Within r2SCAN, Y3O4I (space group P4/mmm) is found to have a formation energy per atom of -3.42 eV per atom.

Within r2SCAN, Ga3SiCN3 (space group Pm) is found to have a formation energy per atom of -0.59 eV per atom.

Within r2SCAN, LiZnGa (space group P63/mmc) is found to have a formation energy per atom of -0.23 eV per atom.

Ta2In2CS2 (space group R-3m) was studied in vdW-DF3-opt2, where its formation energy per atom equals -0.73 eV per atom.